Calculated properties

According to HSE06 (partly with r2SCAN force constants) + T-matrix, the Mg<sub>Zr</sub> defect in m-zirconia (charge state -2) (remark: not checked against measurements; the defect's scattering is probably a little low; a charged defect's resonance can depend on the cell's size; the host's anharmonic force constants fit less well than usual) has a lowest resonance frequency of phonon scattering from scattering phase shifts, sharp and broad resonances alike of 5.7 THz.

According to HSE06 (partly with r2SCAN force constants) + T-matrix, the Hf<sub>Ga</sub> defect in indium gallium zinc oxide [R3m] (ordered host, defect in charge state +1) (remark: not checked against measurements; the defect's scattering is probably a little low; a charged defect's resonance can depend on the cell's size; the real, disordered material conducts heat much less well) has a lowest resonance frequency of phonon scattering from scattering phase shifts, sharp and broad resonances alike of 3.1 THz.

According to PBEsol (partly with r2SCAN force constants) + T-matrix, Ag on Si's site in diamond cubic Si [Fd-3m] (charge +1) (remark: not checked against measurements; rough, as its electronic state depends on the k-points; the force constants are rough; sensitive to a small gap between the defect's levels) has a lowest resonance frequency of phonon scattering from scattering phase shifts, sharp and broad resonances alike of 1.4 THz.

According to HSE06 (partly with r2SCAN force constants) + T-matrix, the F<sub>i</sub> defect in 3C-gallium phosphide (charge state -1) (remark: not checked against measurements; the defect's scattering is probably a little low; a charged defect's resonance can depend on the cell's size) has a lowest resonance frequency of phonon scattering from scattering phase shifts, sharp and broad resonances alike of 2.3 THz.

According to PBEsol (partly with r2SCAN force constants) + T-matrix, the Ru<sub>Ge</sub> defect in zincblende GeSi [F-43m] (ordered model, charge q = 0) (remark: not checked against measurements; from a small supercell, whose images affect the defect strongly; the real, disordered material conducts heat much less well) has a lowest resonance frequency of phonon scattering from scattering phase shifts, sharp and broad resonances alike of 2.7 THz.

At the HSE06 (partly with r2SCAN force constants) + T-matrix level, the Si<sub>Ge</sub> defect in rutile germanium dioxide [P4<sub>2</sub>/mnm] (charge state q = 0) (remark: not checked against measurements) shows a lowest resonance frequency of phonon scattering from scattering phase shifts, sharp and broad resonances alike of 6.3 THz.

According to PBEsol (partly with r2SCAN force constants) + T-matrix, the C<sub>i</sub> defect in 2H-aluminum nitride (charge state +2) (remark: not checked against measurements; the defect's scattering is probably a little low; a charged defect's resonance can depend on the cell's size; from a small supercell, whose images affect the defect strongly) has a lowest resonance frequency of phonon scattering from scattering phase shifts, sharp and broad resonances alike of 4.1 THz.

According to HSE06 (partly with r2SCAN force constants) + T-matrix, Ag on C's site in 4H-SiC [P63mc] (4H polytype, hexagonal (h) C site, charge +3) (remark: not checked against measurements; the defect's scattering is probably a little low; a charged defect's resonance can depend on the cell's size; from a small supercell, whose images affect the defect strongly) has a lowest resonance frequency of phonon scattering from scattering phase shifts, sharp and broad resonances alike of 1.5 THz.

According to PBEsol (partly with r2SCAN force constants) + T-matrix, the S<sub>O</sub> defect in monoclinic hafnium oxide (3-coordinated O site, charge-neutral, S off-centre) (remark: not checked against measurements; the host's anharmonic force constants fit less well than usual) has a lowest resonance frequency of phonon scattering from scattering phase shifts, sharp and broad resonances alike of 5.4 THz.

At the PBEsol (partly with r2SCAN force constants) + T-matrix level, the B<sub>i</sub> defect in zincblende gallium arsenide [F-43m] (charge state +1) (remark: not checked against measurements; the defect's scattering is probably a little low; a charged defect's resonance can depend on the cell's size; from a small supercell, whose images affect the defect strongly) shows a lowest resonance frequency of phonon scattering from scattering phase shifts, sharp and broad resonances alike of 1.5 THz.

At the HSE06 (partly with r2SCAN force constants) + T-matrix level, the Li<sub>i</sub> defect in diamond-cubic germanium (charge state +1) (remark: not checked against measurements) shows a lowest resonance frequency of phonon scattering from scattering phase shifts, sharp and broad resonances alike of 3.8 THz.

According to HSE06 (partly with r2SCAN force constants) + T-matrix, C on Be's site in wurtzite BeO [P63mc] (charge -4, C relaxed off the site, like an interstitial beside a vacancy) (remark: not checked against measurements; the defect's scattering is probably a little low; a charged defect's resonance can depend on the cell's size) has a lowest resonance frequency of phonon scattering from scattering phase shifts, sharp and broad resonances alike of 5.5 THz.

At the PBEsol (partly with r2SCAN force constants) + T-matrix level, Be on Ga's site in β-Ga2O3 [C2/m] (tetrahedral Ga site, charge -1) (remark: not checked against measurements; the defect's scattering is probably a little low; a charged defect's resonance can depend on the cell's size; the change in the bonds probably reaches beyond the atoms calculated) shows a lowest resonance frequency of phonon scattering from scattering phase shifts, sharp and broad resonances alike of 5.5 THz.

According to r2SCAN + T-matrix, the H<sub>O</sub> defect in corundum (alumina) (charge state -2, 1 unpaired electron, off-center H, resembling a vacancy-interstitial pair) (remark: not checked against measurements; the defect's scattering is probably a little low; a charged defect's resonance can depend on the cell's size; leaves out scattering by the defect's spin or reorientation) has a lowest resonance frequency of phonon scattering from scattering phase shifts, sharp and broad resonances alike of 4.0 THz.

According to PBEsol (partly with r2SCAN force constants) + T-matrix, interstitial Mo in cubic BAs [F-43m] (neutral) (remark: not checked against measurements; from a small supercell, whose images affect the defect strongly; the force constants are rough) has a lowest resonance frequency of phonon scattering from scattering phase shifts, sharp and broad resonances alike of 3.1 THz.

At the HSE06 (partly with r2SCAN force constants) + T-matrix level, the As<sub>N</sub> defect in hexagonal indium nitride (charge state q = 0) (remark: not checked against measurements) shows a lowest resonance frequency of phonon scattering from scattering phase shifts, sharp and broad resonances alike of 2.1 THz.